DFT results

## electron-attachment-induced fragmentation of vapor-phase RuBr4 into RuBr3⁻ and neutral Br
PBE0-D3(BJ)//ωB97X-D3(BJ) results
remark: not checked against measurements
thermochemical threshold energy at 0 K: -1.60 eV

## gas-phase dissociative electron attachment e⁻ + HfCl(OEt) → HfCl + OEt⁻
ωB97M-V//ωB97X-D3(BJ) results
remark: not checked against measurements; the spin-orbit correction may lower a closed shell slightly too much
thermochemical threshold energy at 0 K: 3.76 eV

## electron-attachment-induced fragmentation of vapor-phase SeCl4 into SeCl3⁻ and neutral Cl
r2SCAN-D4//ωB97X-D3(BJ) results
remark: not checked against measurements
thermochemical threshold energy at 0 K: -1.87 eV

## electron-attachment-induced fragmentation of vapor-phase AuBr3 into AuBr2⁻ and neutral Br
r2SCAN-D4//ωB97X-D3(BJ) results
remark: not checked against measurements
thermochemical threshold energy at 0 K: -2.94 eV

## gas-phase dissociative electron attachment e⁻ + CF3CHFCF3 → i-C3F7 + H⁻, parent molecule: 1,1,1,2,3,3,3-heptafluoropropane
B2GP-PLYP-D3(BJ)//ωB97X-D3(BJ) results
remark: not checked against measurements
thermochemical threshold energy at 0 K: 3.76 eV

## electron-induced loss of a singly charged oxygen cation from gas-phase SiOI2 leaving neutral SiI2 and 2 free electrons
CCSD(T)//ωB97X-D3(BJ) results
remark: not checked against measurements
thermochemical threshold energy at 0 K: 19.00 eV

## gas-phase dissociative ionization e⁻ + Et2S2 → CH3CH2SSCH2CH2⁺ (rearranged) + H + 2 e⁻, parent molecule: diethyl disulfide
ωB97M-V//ωB97X-D3(BJ) results
remark: not checked against measurements
thermochemical threshold energy at 0 K: 10.46 eV

## the gas-phase dissociative ionization e⁻ + RhH(CO)2 → Rh(CO)2⁺ + H + 2 e⁻
B2GP-PLYP-D3(BJ)//ωB97X-D3(BJ) results
remark: not checked against measurements; a ground state's spin is unsure
thermochemical threshold energy at 0 K: 10.81 eV

## process MnF(g) + e⁻ → Mn⁺(g) + F(g) + 2e⁻
ωB97M-V//ωB97X-D3(BJ) results
remark: not checked against measurements
thermochemical threshold energy at 0 K: 11.96 eV

## the gas-phase dissociative ionization e⁻ + MoSCl → MoS + Cl⁺ + 2 e⁻
PBE0-D3(BJ)//ωB97X-D3(BJ) results
remark: not checked against measurements
thermochemical threshold energy at 0 K: 17.35 eV

## loss of I⁻ from MgI(NH2) on gas-phase electron attachment to leave neutral Mg(NH2)
r2SCAN-D4//ωB97X-D3(BJ) results
remark: not checked against measurements
thermochemical threshold energy at 0 K: 0.46 eV

## the gas-phase dissociative electron attachment e⁻ + WF3Cl → WF2Cl⁻ + F
CCSD(T)//ωB97X-D3(BJ) results
remark: not checked against measurements; a ground state's spin is unsure
thermochemical threshold energy at 0 K: 3.74 eV

## gas-phase dissociative electron attachment e⁻ + ZnMeEt → ZnEt⁻ + CH3
r2SCAN-D4//ωB97X-D3(BJ) results
remark: not checked against measurements
thermochemical threshold energy at 0 K: 2.18 eV

## electron-induced loss of a singly charged hydrogen cation from gas-phase NbH4 leaving neutral NbH3 and 2 free electrons
r2SCAN-D4//ωB97X-D3(BJ) results
remark: not checked against measurements; a structure keeps a stray imaginary mode
thermochemical threshold energy at 0 K: 16.30 eV

## gas-phase dissociative electron attachment e⁻ + Zn(acac) → Zn + acac⁻, acac: acetylacetonato
r2SCAN-D4//ωB97X-D3(BJ) results
remark: not checked against measurements
thermochemical threshold energy at 0 K: -0.84 eV

## the gas-phase dissociative electron attachment e⁻ + W(NMe2) → W + NMe2⁻
r2SCAN-D4//ωB97X-D3(BJ) results
remark: not checked against measurements; includes a large, rough spin-orbit shift; a ground state's spin is unsure
thermochemical threshold energy at 0 K: 2.61 eV

## gas-phase electron-impact dissociative ionization e + MnO(OH) → Mn(OH)⁺ + O + 2e
B2GP-PLYP-D3(BJ)//ωB97X-D3(BJ) results
remark: not checked against measurements
thermochemical threshold energy at 0 K: 11.33 eV

## NH2⁻ formation from Ta(NH2)2 by gas-phase DEA with loss of neutral Ta(NH2)
CCSD(T)//ωB97X-D3(BJ) results
remark: not checked against measurements
thermochemical threshold energy at 0 K: 3.65 eV

## the gas-phase ion-pair formation e⁻ + RuClBr2 → RuClBr⁺ + Br⁻ + e⁻
PBE0-D3(BJ)//ωB97X-D3(BJ) results
remark: not checked against measurements
thermochemical threshold energy at 0 K: 8.20 eV

## gas-phase dissociative ionization e⁻ + Ru(CO)3(CNMe) → Ru(CO)2(CNMe)⁺ + CO + 2 e⁻, CNMe: methyl isocyanide
B2GP-PLYP-D3(BJ)//ωB97X-D3(BJ) results
remark: not checked against measurements
thermochemical threshold energy at 0 K: 8.73 eV

## gas-phase dissociative ionization e⁻ + HNEtMe → NEtMe⁺ (rearranged) + H + 2 e⁻, parent molecule: ethylmethylamine
CCSD(T)//ωB97X-D3(BJ) results
thermochemical threshold energy at 0 K: 9.17 eV

## the gas-phase dissociative ionization e⁻ + ZrF4(SMe2) → ZrF3(SMe2)⁺ + F + 2 e⁻
ωB97M-V//ωB97X-D3(BJ) results
remark: not checked against measurements
thermochemical threshold energy at 0 K: 12.58 eV

## gas-phase electron-impact dissociative ionization e + InH2(NH2) → InH(NH2)⁺ + H + 2e
CCSD(T)//ωB97X-D3(BJ) results
remark: not checked against measurements; a structure keeps a stray imaginary mode
thermochemical threshold energy at 0 K: 9.72 eV

## the gas-phase dissociative electron attachment e⁻ + SnF3(NH2) → SnF3 + NH2⁻
ωB97M-V//ωB97X-D3(BJ) results
remark: not checked against measurements
thermochemical threshold energy at 0 K: 2.43 eV

## gas-phase dissociative ionization e⁻ + TiEtCl3 → TiEtCl2 + Cl⁺ + 2 e⁻
PBE0-D3(BJ)//ωB97X-D3(BJ) results
remark: not checked against measurements
thermochemical threshold energy at 0 K: 17.15 eV

## gas-phase dissociative ionization e⁻ + tBu-amd → CH3CNC(CH3)3⁺ + NtBu + 2 e⁻, parent molecule: the neutral radical of the N,N'-di-tert-butylacetamidinato ligand
r2SCAN-D4//ωB97X-D3(BJ) results
remark: not checked against measurements
thermochemical threshold energy at 0 K: 8.43 eV

## the gas-phase dissociative electron attachment e⁻ + InCl2(OtBu) → InCl(OtBu)⁻ + Cl
B2GP-PLYP-D3(BJ)//ωB97X-D3(BJ) results
remark: not checked against measurements
thermochemical threshold energy at 0 K: 0.69 eV

## gas-phase dissociative ionization e⁻ + C6F14 → n-C4F9 + C2F5⁺ + 2 e⁻, parent molecule: perfluorohexane
r2SCAN-D4//ωB97X-D3(BJ) results
thermochemical threshold energy at 0 K: 12.62 eV

## loss of Br⁻ from C2F3Br on gas-phase electron attachment to leave neutral C2F3, parent molecule: bromotrifluoroethylene
r2SCAN-D4//ωB97X-D3(BJ) results
remark: not checked against measurements
thermochemical threshold energy at 0 K: 0.08 eV

## the gas-phase dissociative ionization e⁻ + WOCl4(OMe2) → WCl4(OMe2)⁺ + O + 2 e⁻
r2SCAN-D4//ωB97X-D3(BJ) results
remark: not checked against measurements
thermochemical threshold energy at 0 K: 13.51 eV

## electron-impact ion-pair formation from gas-phase CuCl(OH) yielding CuCl⁺ and OH⁻
B2GP-PLYP-D3(BJ)//ωB97X-D3(BJ) results
remark: not checked against measurements
thermochemical threshold energy at 0 K: 10.21 eV

## the gas-phase dissociative electron attachment e⁻ + SiMe2(OH) → SiMe2 + OH⁻
r2SCAN-D4//ωB97X-D3(BJ) results
remark: not checked against measurements
thermochemical threshold energy at 0 K: 2.89 eV